First-principles data

Calculations on tetragonal Sr4Fe3WO12 (space group P4/mmm) with r2SCAN+U yield an effective density of valence states at 300 K of 1.1e+20 per cm³, a distance to the next valence band of its spin of 0.20 eV and a distance to the valence top of the other spin of 0.27 eV. With r2SCAN+U, we obtain for Mg2Cr3O8 (space group P-1) an effective density of valence states at 300 K of 1.1e+20 per cm³, a distance to the next valence band of its spin of 0.08 eV and a distance to the valence top of the other spin of 1.20 eV.